Calculated properties

Q: What does HSE06 give for the (10$\bar{1}$0) facet of Sr$_2$LaAg$_6$ (P6/mmm, #191) (7.1 Å thick) (remark: doubtful)?
A: The density of states within about 0.2 eV of the Fermi energy is 0.476 states/eV per atom.

Q: What does r2SCAN give for the (110) facet of MgLa$_2$Y (P4mm, #99) (7.8 Å thick)?
A: The density of states within about 0.2 eV of the Fermi energy is 1.340 states/eV per atom.